{"compound": "V4GaAl4", "space_group": "I4/mmm", "method": "DFT-r2SCAN", "reflectance dip wavelength [nm]": 670, "reflectance at the local minimum of the reflection spectrum [%]": 50}
{"compound": "Y11Pt4Zn9", "space_group": "Cmmm", "method": "DFT-r2SCAN", "D(E_F) [per eV per atom]": 0.67}
{"compound": "CsK₂CdBr₅", "space_group": "I4/mcm, #140", "method": "r²SCAN+rVV10", "CBM effective mass [m₀]": 0.49}
{"compound": "YU3P4", "space_group": "Cmmm", "method": "DFT-r2SCAN", "ratio of absorption cross-section to particle volume for a small sphere suspended in water at wavelengths of 400 to 700 nm [μm²/μm³]": 12, "ratio of absorption cross-section to particle volume for a small sphere suspended in water at wavelengths of 700 to 1350 nm [μm²/μm³]": 9.6}
{"compound": "312 MAX phase Ti₃SnC₂", "method": "DFT-r2SCAN", "Im ε_inter at ħω = 0.5 eV": 43, "Im ε_inter at ħω = 0.75 eV": 28, "Im ε_inter at ħω = 1 eV": 29, "Im ε_inter at ħω = 1.25 eV": 32, "Im ε_inter at ħω = 1.5 eV": 22, "Im ε_inter at ħω = 2 eV": 17}
{"compound": "Ca₂Pt₄CuSn₃", "space_group": "P4̄m2, #115", "method": "DFT-r2SCAN", "spectral width of the indefinite-permittivity range [eV]": 0.00, "mean interband ε″ (800–2500 nm)": 33}
{"compound": "AgTa₂S₄", "space_group": "P3̄m1, #164", "method": "r²SCAN+rVV10", "unscreened plasma frequency [eV]": 2.71, "Fermi-surface rms average of v_F [×10⁵ m/s]": 4.02, "ρλ [×10⁻¹⁶ Ω m²]": 27.3, "minimum unscreened plasma frequency [eV]": 0.49, "plasma frequency along the direction where it is highest [eV]": 3.30, "resistivity × MFP along the best axis [×10⁻¹⁶ Ω m²]": 18.4}
{"compound": "Cs₂PbBrCl₃", "space_group": "I4mm, #107", "method": "DFT-HSE06", "calculated energy gap [eV]": 3.26}